* the gas-phase reaction Zr(nPr)(OMe)3 → ZrH(OMe)3 + propene: ωB97M-V//PBE0-D3(BJ) (remark: not checked against measurements) reaction enthalpy change, ΔH_rxn (298 K) 103.2 kJ mol⁻¹, reaction free energy at 298 K and 1 bar 56 kJ mol⁻¹, reaction free energy at 500 K and 1 bar 21 kJ mol⁻¹, reaction free energy at 700 K and 1 bar -14 kJ mol⁻¹
* the gas-phase oxygen transfer Ir(MeCp) + N2O → IrO(MeCp) + N2: r²SCAN-D4//ωB97X-D3(BJ) (remark: the same calculation in ωB97M-V missed its lab check on transition metals' reaction enthalpies; strong spin-orbit coupling is left out) enthalpy change from reactants to products at 298 K -463.3 kJ mol⁻¹
* gas-phase reaction Zr(OtBu)4 + H2O → Zr(OH)(OtBu)3 + tBuOH: ωB97M(2)//PBE0-D3(BJ) (remark: not checked against measurements) reaction enthalpy change, ΔH_rxn (298 K) 18.5 kJ mol⁻¹
* exchange reaction WCl₆(g) + Al(C₂H₅)₃(g) → W(C₂H₅)Cl₅(g) + Al(C₂H₅)₂Cl(g): PBE0-D3(BJ)//ωB97X-D3(BJ) (remark: not checked against measurements) enthalpy change from reactants to products at 298 K -75.7 kJ mol⁻¹